## AuCoS2 in P63/mmc, no. 194, Rh dopant on a Co site (Rh_{Co}), on 1 of 8 sublattice sites
r2SCAN meta-GGA results
cell length a: 3.382 Å
lattice constant c: 13.84 Å
mean distance between the dopant and its 6 nearest neighbours: 2.330 Å
lattice volume change on a per-atom basis: 1.705 %

## SrReO3 in C2/m, no. 12
r2SCAN+D3(BJ)-ATM results
theoretical largest energy gap near the Fermi level: 0.913 eV
theoretical energy separation between the highest filled and lowest empty states: 0.913 eV

## ZrNbAlC in P-6m2, no. 187, (11-20) surface plane, film thickness 4.8 Å
SOGGA results
electron work function: 3.5 eV

## SrBiSe2F, Ti dopant on a Bi site (Ti_{Bi}) in a sheet, on 1 of 4 sublattice sites
r2SCAN meta-GGA results
remark: doubtful: the cells may differ in a second way, such as a distortion that only some of them made, so their differences needn't come from the stated change
cell length a: 4.167 Å
height difference Δz between the highest and lowest atoms: 11.53 Å
relative change in area per atom: 1.680 %

## CsPdCl3 in Ibam, no. 72, Ga dopant on a Pd site (Ga_{Pd}), on 1 of 8 sublattice sites
r2SCAN meta-GGA results
total spin magnetic moment of the cell: 1 μB

## PbS2 in Pnnm, no. 58, (010) surface plane, film thickness 10.5 Å
WC results
IP: 4.3 eV

## Sc2In3GaN6 in P3m1, neutral Ga-on-In antisite (site 1 of 3), 36-atom cell, from the pure elements
r2SCAN meta-GGA results
energy of formation: -0.2 eV

## Ti4CoPt3Si4 in Pm, no. 6, neutral Ti monovacancy (V_{Ti}) (next to 1 Co, 5 Pt, 5 Si and 4 Ti), 24 atoms/cell
BEEF-vdW results
mean density of states in a window of roughly ±0.4 eV centred on E_F: 0.697 states/eV per atom

## BaNi3 in P63/mmc, no. 194, (10-10) surface plane, film thickness 10.6 Å
r2SCAN meta-GGA results
mean density of states in a window of roughly ±0.2 eV centred on E_F: 1.086 states/eV per atom

## 1T-PdTe2, S dopant on a Te site (S_{Te}), on 1 of 36 sublattice sites
optB88-vdW results
mean density of states in a window of roughly ±0.4 eV centred on E_F: 0.490 states/eV per atom

## Cu7Al in Fm-3m
r2SCAN meta-GGA results
cell length a: 7.224 Å

## chalcopyrite AgAlS2 in I-42d, In substituting for Ag, 1 in 8
r2SCAN meta-GGA results
substitution energy: 1.1 eV